At the HSE06 on r2SCAN geometries level, an In atom (bonded to 6 O; 3.87 Å from the defect) at an O vacancy holding one H (charge -1; as H on metal; the missing O was bonded to 2 In and 1 Ga; nearest metals Ga at 1.5 Å, In at 1.7 Å, In at 2.3 Å, Ga at 3.8 Å and In at 3.9 Å) in non-crystalline In–Ga–Zn oxide with [In]:[Ga]:[Zn] = 2:1:1 (remark: such values missed their lab check, which had only other elements; a learned potential made the glass; metals trap two of the electrons, and in HSE06 such forms are almost never as stable as charge +1) shows a quadrupole coupling C_Q of ¹¹⁵In of 146 MHz.
At the DFT-r2SCAN level, an In atom (neighbours O at 2.15, 2.18, 2.20, 2.23 and 2.33 Å; H at 1.84 Å; nearest metal In at 3.15 Å; 1.84 Å from the defect) at interstitial H (charge -1; as H on metal; nearest metals In at 1.8 Å, In at 2.3 Å, Ga at 3.2 Å, Zn at 3.5 Å and Ga at 3.5 Å) in amorphous InGaZnO4 of low density (5.53 g/cm³) (remark: such values missed their lab check, which had only other elements; a learned potential made the glass; usually not the lowest form at this charge) shows a quadrupole coupling C_Q of ¹¹⁵In of -132 MHz and a field-gradient asymmetry η of 0.43.